Formula & Symmetry & Theory & Volume [Å³ per atom] \\
\hline
InAuTe$_2$ & No. 1 & SevenNet-0+D3(BJ) (machine-learned potential) & 28.4 \\
VTiC & No. 122 & HSE & 11.7 \\